Crystal	Symmetry	Case	Functional	Remark	Principal ¹⁷⁷Hf hyperfine value (smallest in size) [MHz]	Principal ¹⁷⁷Hf hyperfine value (middle in size) [MHz]	Principal ¹⁷⁷Hf hyperfine value (largest in size) [MHz]
hafnium oxide	Pca21	O vacancy adjacent to Mg incorporated on the Hf sublattice, charge +1, spin 1/2, on the O site with 3 Hf at a mean 2.10 Å, about C1 symmetry, nucleus: Hf with 7 O at 2.09 to 2.21 Å, 2.14 Å from the atom with the most spin	HSE06 hybrid DFT	this charge is never the stable one; the electron may be partly the host's own; the isotropic part lacks core polarization	-19.9	-20.2	-22.5
HfZrO4	Pc	Sr on Hf's site next to Y on Hf's site, polar orthorhombic phase, Hf and Zr in alternate (001) planes, charge 0, spin 1/2, about C1 symmetry, nucleus: Hf with 7 O at 1.96 to 2.25 Å, 3.14 Å from the atom with the most spin	HSE06 hybrid DFT	a lower, rearranged state exists; the isotropic part lacks core polarization	-5.30	-5.37	-5.75